Computed values

When butanethiol adsorbed on chlorinated (-111) face of monoclinic-phase HfO2 with 2.3 singly coordinated and 6.9 bridging Cl ligands per nm² (1.31 nm² cell, gas at 10 Pa) is calculated with transition-state theory on optB88-vdW//r2SCAN+rVV10 (remark: not checked against measurements; includes the strain of a crowded layer), the log10(θ) at adsorption-desorption equilibrium for the intact molecule, 250 °C, reactions ignored is -7.4. When the tetragonal P42/nmc phase of HfO2 with Y (6.25% of cation sites) and Ce (3.12% of cation sites), charge-balanced by vacancies on 1.56% of the O sublattice (stress-free, one quasi-random Hf29Y2CeO63 cell) is calculated with GGA-PBEsol (remark: the same calculation in r2SCAN+rVV10 missed its lab check), the E − E_Pca2_1 is 30.2 meV per formula unit. We ran r2SCAN + Boltzmann transport with a constant mean free path on NiSc (No. 221) (r2SCAN structure) (remark: not checked against measurements) and found that its transverse Lorentz-force magnetoresistance Δρ/ρ (mean over three axes, B × MFP = 100 T nm) is 0.44 %, its transverse Lorentz-force magnetoresistance Δρ/ρ (mean over three axes, B × MFP = 1000 T nm) is 13 %, its longitudinal orbital magnetoresistance Δρ/ρ at Bℓ = 100 T nm, averaged over three axes is 0.32 % and its longitudinal orbital magnetoresistance Δρ/ρ at Bℓ = 1000 T nm, averaged over three axes is 8.5 %. When the reaction Si2H6(g) → SiH3* + SiH3* (dissociative adsorption; SiH3 goes to the In atom and SiH3 to the P atom) at two top atoms that surface each other across a trough (bare In and bare P) on pristine (110) facet of InP (1.47 nm² cell) is calculated with r2SCAN+rVV10 (remark: charges from the smooth valence density), the atoms-in-molecules (Bader) charge on the reacting indium in the activated complex is 0.86 e and the atoms-in-molecules (Bader) charge on the reacting phosphorus in the activated complex is -0.94 e. We ran r2SCAN+rVV10 on monoclinic (P21/c) HfO2 with Sr on 3.12% of the cation sites and compensating vacancies on 1.56% of the O sites (clamped to the polar phase's (111) plane at +2% biaxial strain, in its own lowest orientation, one quasi-random Hf31SrO63 cell) and found that its theoretical density is 10.295 g/cm^3 and its effective frequency of the polar phonons is 334 cm^-1. When the reaction Ru(EtCp)(dmpd)* → Ru(dmpd)* + (EtCp)* on Ru(0001) precovered with 0.6 (EtCp) per nm² (1.59 nm² cell, dmpd: 2,4-dimethylpentadienyl) is calculated with harmonic transition-state theory on rev-vdW-DF2 (remark: this method missed its lab check on clean surfaces' barriers; any barrier to entering the layer is left out; DFT didn't follow the whole path; the saddle is mainly another motion than the bond's breaking; may be too fast, as any rise to the separated fragments isn't counted), the log10 of the reactive uptake coefficient at 300 °C, excluding site blocking by the layer is -2.3. When interstitial Li in zinc-blende GeSi (F-43m) (ordered model, charge +1, no free-carrier scattering, 1e20 defects/cm³) is calculated with PBEsol (partly with r2SCAN force constants) + T-matrix and Boltzmann transport (remark: the same calculation in r2SCAN missed its lab check on dopants that give free carriers; the real, disordered material conducts heat much less well), the decrease in the lattice contribution to the thermal conductivity at 300 K is 16 % and the defect-induced thermal resistivity at 300 K is 1.7 m K/kW. We ran r2SCAN meta-GGA on an O atom (bonded to 1 In, 1 Ga and 2 Zn; 3.24 Å from the defect) at an O vacancy (charge +2; the missing O was bonded to 1 In and 2 Ga; nearest metals In at 2.0 Å, Ga at 2.6 Å, Ga at 2.7 Å, Zn at 3.1 Å and Zn at 3.3 Å) in a-In–Ga–Zn–O with cation ratio In:Ga:Zn = 2:1:1 (remark: not checked against measurements; a learned potential made the glass; without the cell's charged background, about 0.2 eV higher per unit of positive charge; with the core hole its sign may differ) and found that its initial-state O 1s core-level shift (CLS) from the mean O binding energy in the defect-free film is 0.20 eV and its O 1s binding energy shift in the initial-state approximation, relative to the same atom without the defect is 0.13 eV. We ran LAK on r2SCAN geometries on an O atom (bonded to 3 Ga; 2.33 Å from the defect) at interstitial H (charge +1; as a hydroxyl; nearest metals Ga at 2.5 Å, In at 2.7 Å, Ga at 2.8 Å, In at 3.1 Å and Ga at 3.2 Å) in amorphous In-Ga-Zn oxide (In:Ga:Zn = 1:4:1) (remark: such values missed their lab check; a learned potential made the glass) and found that its ¹⁷O QCC (C_Q) is 4.55 MHz. We ran r2SCAN meta-GGA on Gd_Ga in indium gallium zinc oxide (No. 160) (remark: this charge state isn't settled) and found that its r_min(Gd–O), charge state q = +1 is 2.12 Å and its off-centre displacement of the Gd atom at charge +1 is 0.02 Å. We ran ωB97M-V//r2SCAN+rVV10 on the reaction O-H* + RuCp2 → O-Ru(C5H5)* + CpH (first ligand exchange) on hydroxylated α-Al2O3(0001) with 15.3 bridging OH/nm² (1.37 nm² cell) (remark: not checked against measurements) and found that its adsorption energy prior to reaction, negative for binding is -0.88 eV, its reaction energy from separated reactants to separated products is 1.73 eV, its reaction energy ΔE, separated reactants → separated products, at the most favorable site found is 1.47 eV and its ΔE_rxn from the separated reactants to the adsorbed products, prior to desorption is 2.70 eV. When Si_Al at the (111) CTB in aluminum (No. 225) is calculated with r2SCAN (VASP) (remark: this method missed its lab check), the Δγ per 1% of sites (dilute random solution estimate) is -1.5 mJ/m². We ran r2SCAN-D4/SMD//B3LYP-D4 with 12 explicit outer waters on the ligand exchange [Ti(OH)4(H2O)2] + C5H8O2 → [Ti(C5H7O2)(OH)3(H2O)] + 2 H2O in water (ligand, in any protonation state: acetylacetonate) (remark: not checked against measurements, and ωB97M-V/SMD's mean absolute error on binding constants is 1.8 log units) and found that its log10(Keq) at T = 25 °C is 10.4. We ran ωB97M-V//ωB97X-D3(BJ) on the metathesis reaction Ni(CH2CHCH2)2 + AlCl3 → Ni(CH2CHCH2)Cl + Al(CH2CHCH2)Cl2 in the gas phase (remark: not checked against measurements) and found that its enthalpy change of the reaction at 298 K is 109.7 kJ/mol, its ΔG of reaction at 100 °C and 1 bar is 91.4 kJ/mol, its ΔG of reaction at 200 °C and 1 bar is 87.2 kJ/mol, its ΔG of reaction at 300 °C and 1 bar is 83.1 kJ/mol and its ΔG of reaction at 400 °C and 1 bar is 79.0 kJ/mol. When a Zn atom (bonded to 4 O; 3.38 Å from the defect) at an O vacancy holding one H (charge -1; as H on metal; the missing O was bonded to 2 Ga and 1 Zn; nearest metals Ga at 1.7 Å, Zn at 1.8 Å, Ga at 2.5 Å, Zn at 3.1 Å and Zn at 3.3 Å) in Ga-Zn-O in the amorphous phase (Ga:Zn at. ratio 1:5) is calculated with r2SCAN meta-GGA (remark: not checked against measurements; a learned potential made the glass; metals trap two of the electrons, and in HSE06 such forms are almost never as stable as charge +1; without the cell's charged background, about 0.2 eV higher per unit of positive charge; with the core hole its sign may differ), the initial-state Zn 1s core-level shift (CLS) from the mean Zn binding energy in the defect-free film is -0.31 eV and the Zn 1s binding energy shift in the initial-state approximation, relative to the same atom without the defect is -0.06 eV. We ran r2SCAN meta-GGA on P on Si's site in 4H-SiC (P63mc) (4H polytype, charge +1, on the Si site with 4 C at 1.88 to 1.89 Å, atom: C with 1 P at 1.82 Å and 3 Si at 1.92 to 1.93 Å, 1.8 Å from the defect) and found that its net Bader charge on C in the ground state is -2.47 e and its Bader charge difference Δq of C (defective minus pristine crystal) is 0.26 e. When the band of the Si-O stretch of OH bonded to Si (mixed with the motion of the slab's own bonds; bend of OH bonded to Si; the higher in wavenumber of 2 such; 2 modes per cell) at the reacting site before the step O-H* + O-SiMe2(NMe2)* → (O)2SiMe2* + HNMe2 (earlier: SiMe2(NMe2)2 binds at O-H and loses NMe2 as HNMe2) on amorphous SiO2 with 4.1 OH per nm² (1.5 nm² cell) is calculated with rev-vdW-DF2 (remark: such values missed their lab check in r2SCAN+rVV10; one small patch, and a learned potential made the glass), the harmonic vibrational frequency (intensity-weighted average) is 968 cm^-1. We ran transition-state theory with Eckart tunneling on PBE0-D3(BJ)//ωB97X-D3(BJ) on the formation of SiH2ClSiHCl2 from SiHCl3 and SiH2 via gas-phase insertion (remark: the same calculation in ωB97M-V missed its lab check on rates; overstated, as the saddle lies below the reactants; may be far slower at low pressure) and found that its log₁₀[k∞(100 °C)/(cm³ molec⁻¹ s⁻¹)] is -9.4, its log₁₀[k∞(200 °C)/(cm³ molec⁻¹ s⁻¹)] is -9.7, its log₁₀[k∞(300 °C)/(cm³ molec⁻¹ s⁻¹)] is -10.2 and its log₁₀[k∞(400 °C)/(cm³ molec⁻¹ s⁻¹)] is -10.6. We ran r2SCAN+rVV10 on the reaction PhPO3H2 → C6H6O3P* + H* (by C-H scission; PhPO3H2 = phenylphosphonic acid) on bare Mo(110) (1.12 nm² cell) (remark: this method missed its lab check on barriers) and found that its reaction barrier from the adsorbed state is 0.96 eV and its ΔETS (vs. separated reactants) is -3.31 eV. When the gas-phase EI fragmentation pathway GeH(OH)3 + e⁻ → Ge(OH)3 + H⁺ + 2e⁻ is calculated with ωB97M-V//ωB97X-D3(BJ) (remark: not checked against measurements), the thermochemical threshold at 0 K is 16.93 eV. We ran HISS on F-doped amorphous Ga-Zn-O (one F_O, Ga:Zn = 2:1) (at an O site originally bonded to Zn at 1.93 Å, Ga at 1.93 Å, Ga at 1.95 Å, Zn at 2.08 Å) (remark: a learned potential made the glass; not checked against measurements; one site in one model; may include the glass's own relaxation) and found that its Ec − ε(+/−) is 0.19 eV. We ran GGA-PBEsol on tetragonal (P42/nmc) Hf0.5Zr0.5O2 with W on 12.5% of the cation sites and compensating vacancies on 6.25% of the cation sites (stress-free, one quasi-random Zr14Hf12W4O64 cell) (remark: the same calculation in r2SCAN+rVV10 missed its lab check; the tetragonal cell is distorted, and is tetragonal only on average) and found that its average clamped static dielectric constant is 30.6, its minimum principal value of the static relative permittivity tensor at fixed strain is 25.9, its intermediate principal clamped static permittivity ε^S is 31.6 and its largest principal static εr at constant strain is 34.4. We ran PBE0-D3(BJ) on r2SCAN+rVV10 geometries on the reaction Si-CH3 + HCl → Si-Cl + CH4 of one molecule with one Si-CH3 bond in organosilicate glass (SiCOH) with CH3/Si = 2/3 (Si27C18O45H54 model) (at one 1.85 Å bond picked for a low product, with the attacked Si bonded to 3 O and 1 C, and the leaving C to 3 H and 1 Si at angles of 111°, 111° and 111° to the bond) (remark: not checked against measurements; the glass is a bond-switching model) and found that its encounter complex energy relative to the infinitely separated molecule and glass is -0.28 eV. We ran r2SCAN+rVV10//rev-vdW-DF2 on the reaction Co(iPr-amd)2* + H* → Co(iPr-amd)* + HiPr-amd* on Si-terminated CoSi2(111) (HiPr-amd: N,N'-diisopropylacetamidine, iPr-amd: N,N'-diisopropylacetamidinate) (remark: this method puts whole depositions too far uphill) and found that its surface reaction energy ΔE, each adsorbate in its own cell is -1.84 eV.